With harmonic transition-state theory on rev-vdW-DF2, we obtain for the reaction H$_{2}$* + F* → HF* + H* on Ru(0001) precovered with 11.8 F per nm² (1.02 nm² cell) (remark: this method missed its lab check on clean surfaces' barriers) a log10 of the forward rate coefficient in s⁻¹ per surface site at 200 °C, for unit coverages of the reactants of 3.2, a log10 of the forward rate coefficient in s⁻¹ per surface site at 300 °C, for unit coverages of the reactants of 4.3 and a log10 of the forward rate coefficient in s⁻¹ per surface site at 400 °C, for unit coverages of the reactants of 5.0. Calculations on the reaction MoH2(EtCp)2* → MoH2(cyclo[C(CH2CH2)CHCHCHCH])(EtCp)* + H* on Mo(110) with harmonic transition-state theory on r2SCAN+rVV10//rev-vdW-DF2 (remark: the same calculation in rev-vdW-DF2 missed its lab check on barriers; an adsorbate's ring lies on the surface, and has nearly left its metal; it probably has a faster way to split) yield a log10 of the forward rate constant in s⁻¹ at 200 °C of 6.2, a log10 of the forward rate constant in s⁻¹ at 300 °C of 7.2, a log10 of the forward rate constant in s⁻¹ at 400 °C of 8.0 and a log10 of the reverse reaction rate per site in s⁻¹ at unit coverages and 300 °C of 2.1.